First-principles data

Task: estimate the DFT-LDA result for SiSe2 (Ibam) (at 8 GPa).
Answer: lowest optical phonon frequency at Γ (imaginary shown as negative) 91.99 cm⁻¹